formula  symmetry  case  functional  remark  result  measured
InO3Sc  No. 148  -  PBEsol  -  low-frequency dielectric constant 15.8  -
Cd4HgSe2Te3  No. 44  +1% biaxial strain in the (100) plane  PBEsol  -  average volume per atom 32.1 Å^3/atom  -
Ge2InSbTe5  No. 164  +2.4% biaxial strain in the (0001) plane  rev-vdW-DF2  -  density of states within about 0.4 eV of the Fermi energy 0.264 states/eV per atom; energy difference ΔE with respect to the unstrained lattice 7.456 meV per atom; mean in-plane stress σ∥ (positive = tensile) 1.627 GPa  -
AlCu6Ge  No. 25  -  PBE  -  density of states within about 0.2 eV of the Fermi energy 0.278 states/eV per atom  -
CoMnPd3Pt3  No. 25  on the lattice of MnCoPd3Ni3  PBEsol  -  density of states within about 0.2 eV of the Fermi energy 1.172 states/eV per atom; spin polarization near EF -32.58 %; largest atomic spin magnetic moment 3.560 μB  -
LaScNb2O8  I-4  +3% uniaxial strain along [001], other dimensions held  PBEsol  -  average nearest-neighbor distance 1.951 Å; shortest Nb–neighbor distance in the first coordination shell 1.873 Å; longest Nb–neighbour distance in the first coordination sphere 1.877 Å  -
fcc Ir  Fm-3m  -  PBEsol  -  elastic stiffness c44 285.0 GPa; Poisson's ratio (Voigt–Reuss–Hill average) 0.238; vL (polycrystal) 5.601 km s⁻¹; polycrystalline transverse sound velocity 3.283 km s⁻¹; Debye temperature ΘD from the average sound velocity 448.9 K  C44 256 GPa (fcc, 298 K), Poisson's ratio 0.26, longitudinal speed of sound 5285 m/s (polycrystal, 293 K), transverse speed of sound 3050 m/s (fcc), Debye temperature 425 K (A1)
CdSe2Zn  No. 160  -  PET-MAD-S 1.6+D3(BJ) (machine-learned potential)  without LO-TO splitting  highest Γ-point phonon frequency 232 1/cm  -